- V2Fe3Co4 in C2/m: r2SCAN vanadium site moment -1.21 μ_B
- monoclinic FeCoRbCl6 in C2, No. 5: r2SCAN+U+rVV10 cobalt site moment 2.68 μ_B, iron site moment 4.07 μ_B
- triclinic C28H18Eu2N4O16S2 in P-1, No. 2: r2SCAN+rVV10 europium site moment 6.03 μ_B
- monoclinic Pt8Rh2Hf in C2/m, No. 12: r2SCAN rhodium site moment 0.59 μ_B
- monoclinic CrSc2Rb3Te6 in C2/m, No. 12: r2SCAN+rVV10 chromium site moment 3.23 μ_B
- ScZrCu in C2/m: r2SCAN scandium site moment 0.14 μ_B, zirconium site moment 0.13 μ_B
- CrAl10 in Fd-3m: r2SCAN chromium site moment 1.36 μ_B
- C28H22CuN8O6 in P-1: r2SCAN+rVV10 copper site moment 0.64 μ_B
- monoclinic Hf2PuCa3N6 in C2/m, No. 12: r2SCAN plutonium site moment 3.62 μ_B
- LaSc5Zn6 in Immm: r2SCAN lanthanum site moment 0.12 μ_B
- triclinic IrCo2Br8 in P-1, No. 2: r2SCAN+U+rVV10 iridium site moment 0.45 μ_B
- EuB2Se4 in I422: r2SCAN europium site moment 6.91 μ_B
- PaSe2I2 in C2/m: r2SCAN+rVV10 protactinium site moment 0.92 μ_B
- triclinic NbEuCeSrO6 in P-1, No. 2: r2SCAN+U europium site moment 6.63 μ_B
- trigonal Mn2AgRb3Cl9 in P-3m1, No. 164: r2SCAN+U+rVV10 silver site moment -0.19 μ_B, manganese site moment 4.29 μ_B
- rhombohedral HgMgF6 in R-3, No. 148: r2SCAN mercury site moment 0.60 μ_B, fluorine site moment 0.23 μ_B